| crystal | space group | functional | electron effective mass along b [m_0] | electron mass parallel to the a-axis [m_0] | c-axis electron effective mass [m_0] |
|---|---|---|---|---|---|
| Co2O3 | Pbca | r²SCAN+U | 1.5 | 2.4 | 14 |